First-principles data

When CNNbTa [P4/mmm, no. 123] (+1.5% [001] uniaxial strain) is calculated with PET-OMAD-S (machine-learned potential), the energy relative to the unstrained cell is 4.065 meV/atom and the uniaxial stress, positive in tension is 7.854 GPa.
When LiHg3O2 [R-3m] is calculated with SevenNet-l3i5 (machine-learned potential), the energy of formation is -0.34 eV/atom.
In experiments on unstrained BN (cubic, F-43m), the band gap is 6.2 eV (indirect). We ran GW (G0W0 from LDA) on cubic BN ((001) in-plane biaxial strain of -2%) and found that its calculated band gap is 6.10 eV.
We ran DFT-r2SCAN on Co3PtSi8 [Cmmm] (at 4 GPa) and found that its density of states within about 0.4 eV of the Fermi level is 0.250 states/eV per atom.
We ran rSCAN on Ba3O9SrTa2 [P6_3/mmc, no. 194] and found that its hole mass (harmonic mean over directions) is 2.593 m_e.
When epsilon-Fe ((0001) in-plane biaxial strain of +1.5%) is calculated with MEAM (force field), the lowest optical phonon at the zone centre (negative if imaginary) is 133.8 cm⁻¹.
When C4Nb3Ta3Ti2 [P3m1, no. 156] (-1.5% [0001] uniaxial strain) is calculated with DFT-r2SCAN, the calculated band gap is 0.00 eV.
We ran DFT-PBEsol on CdIn4O8Zn [F-43m, no. 216] ((110) plane strained biaxially by +2%, remaining dimensions unchanged) and found that its calculated band gap is 0.91 eV.
We ran DFT-PBEsol on BaCuO4Sn [I4mm, no. 107] (external pressure of 8 GPa) and found that its lattice constant a is 3.763 Å, its lattice constant c is 12.69 Å, its density is 7.088 g/cm³ and its mean distance to the nearest neighbour is 2.075 Å.
We ran MACE-MPA-0 (machine-learned potential) on Mg2O4Sn [P-3m1, no. 164] and found that its volume is 12.5 Å³/atom.
We ran DFT (LDA) on AlMo6Pt [Pm-3, no. 200] (+3% [110] uniaxial strain) and found that its density of states within about 0.2 eV of the Fermi level is 0.551 states/eV per atom.
We ran WC on GeSb2Te4 [R-3m] (-1% biaxial strain in the (0001) plane) and found that its volume is 29.4 Å³/atom.
We ran DFT-r2SCAN on GeSiSn2 [Pmm2, no. 25] and found that its lattice constant a is 4.242 Å, its lattice constant b is 4.295 Å, its lattice constant c is 6.115 Å, its density is 5.040 g/cm³, its mean distance to the nearest neighbour is 2.558 Å and its shortest distance from Ge to its first shell of neighbours is 2.491 Å.
When Mo5W3 [Cmm2, no. 35] is calculated with PET-OMat-S (machine-learned potential), the lowest optical phonon at the zone centre (negative if imaginary) is 48.41 cm⁻¹.
When Ta5ZrC3Si3 [Cm] is calculated with SevenNet-0 (machine-learned potential) (remark: without LO-TO splitting), the top optical phonon is 630 cm-1.
When AlO8Sc3Zn2 [R-3m, no. 166] is calculated with SevenNet-0 (machine-learned potential), the elastic constant C44 is 64.41 GPa, the Poisson's ratio (Hill average) is 0.304, the longitudinal speed of sound in a polycrystal is 7.505 km/s, the transverse speed of sound in a polycrystal is 3.984 km/s and the elastic Debye temperature is 585.2 K.
When MoSiV [F-43m, no. 216] is calculated with MACE-MPA-0 (machine-learned potential), the longitudinal speed of sound in a polycrystal is 5.378 km/s, the transverse speed of sound in a polycrystal is 1.945 km/s and the elastic Debye temperature is 259.0 K.
Measurements on In3La (Pm-3m) find a Debye temperature of 170 K (AuCu3 type, calorimetric, fit to heat capacity over 7-300 K). When In3La [Pm-3m, no. 221] is calculated with DFT-PBEsol, the Poisson's ratio (Hill average) is 0.264, the longitudinal speed of sound in a polycrystal is 3.646 km/s, the transverse speed of sound in a polycrystal is 2.066 km/s and the elastic Debye temperature is 230.7 K.
When GeSi12Sn [R3m, no. 160] is calculated with DFT-r2SCAN (remark: doubtful: the gap is so narrow that the bands may be crossed or inverted), the calculated smallest direct gap is 0.756 eV.
We ran DFT-PBEsol on GeH3Zr [Cmcm, no. 63] (remark: doubtful: it includes the strain energy of another functional's geometry) and found that its energy of formation is -0.33 eV/atom.
When InN3Sc2 [Immm, no. 71] (-1% [010] uniaxial strain) is calculated with DFT-PBE, the mean electron mass is 0.43 m_e.
Measurements on TlBiS2 (R-3m) find a band gap of 0.4 eV. We ran DFT-PBE on TlBiS2 [R-3m] and found that its calculated band gap is 0.47 eV.
We ran r²SCAN+D3(BJ) on Bi2Sb4Te9 [P-3m1, no. 164] ((0001) in-plane biaxial strain of -1.5%) and found that its strain normal to the (0001) plane is 1.711 %.
We ran MACE-MPA-0 (machine-learned potential) on AlGaN2 [P3m1, no. 156] (-0.5% [1-100] uniaxial strain) and found that its lowest optical phonon at the zone centre (negative if imaginary) is 172.8 cm⁻¹.
When CaSrHf2O6 [P4/mmm] is calculated with DFT (LDA) (remark: doubtful), the hole mass (harmonic mean over directions) is 1.206 m_e.
We ran PET-OMat-S (machine-learned potential) on Ga5N6Y [Cm, no. 8] and found that its shear modulus (Hill average) is 70.57 GPa, its Young's modulus (Hill average) is 182.5 GPa, its Poisson's ratio (Hill average) is 0.293, its longitudinal speed of sound in a polycrystal is 6.538 km/s, its transverse speed of sound in a polycrystal is 3.536 km/s and its elastic Debye temperature is 502.4 K.
When LaLu2O6Y [R32, no. 155] is calculated with MACE-MPA-0 (machine-learned potential), the volume is 14.4 Å³/atom.
We ran rev-vdW-DF2 on C2GeSn2 [Imm2, no. 44] (external pressure of 1.5 GPa) and found that its lattice constant a is 2.968 Å, its lattice constant b is 2.990 Å, its lattice constant c is 38.63 Å, its density is 6.473 g/cm³, its mean distance to the nearest neighbour is 2.123 Å and its shortest distance from C to its first shell of neighbours is 1.690 Å.
When a sheet of Hf2Zr3S10 (-1.2% biaxial strain in its plane) is calculated with PET-MAD-S 1.6 (machine-learned potential), the energy relative to the unstrained cell is 3.142 meV/atom and the mean in-plane stress, positive in tension is -1.096 N/m.
We ran PBE+D3(BJ) on AsS2Se2V [P3m1, no. 156] and found that its net moment is 0.14 μB/atom.
When Ba3Zr2HfO9 [P4/mmm] is calculated with DFT-PBEsol, the density is 6.998 g/cm³, the mean distance to the nearest neighbour is 2.253 Å, the lattice constant a is 4.170 Å, the lattice constant c is 12.51 Å and the mean distance from the Hf site to its 6 nearest neighbours is 2.079 Å.
We ran optB88-vdW on GeO4Sn [P-42_1m, no. 113] and found that its hole mass (harmonic mean over directions) is 1.548 m_e.